Calculated properties

CdZnS2 [P3m1, trigonal], lattice fixed to that of CdZnSe2
functional: PW91
electron effective mass: 0.12 m0